Simulation summary

PBE0-D3(BJ) predicts that the gas-phase reaction LaCp2Me → LaCp2 + Me has a r(La-C), leaving ligand, reactant geometry of 2.487 angstrom, a total bond order to the leaving ligand (Wiberg-Mayer analysis) of 0.83, a relaxed force constant of the dissociating bond of 111 N/m, a Q_Bader(L), L = leaving ligand, reactant geometry of -0.63 e and an electronic dissociation energy to unrelaxed fragments of 304 kJ mol⁻¹. PBE0-D3(BJ) predicts that the gas-phase reaction LaCl3(CO) → LaCl3 + CO has a r(La-C), leaving ligand, reactant geometry of 2.813 angstrom, a total bond order to the leaving ligand (Wiberg-Mayer analysis) of 0.36, a relaxed force constant of the dissociating bond of 33 N/m, a Q_Bader(L), L = leaving ligand, reactant geometry of 0.03 e and an electronic dissociation energy to unrelaxed fragments of 50 kJ mol⁻¹.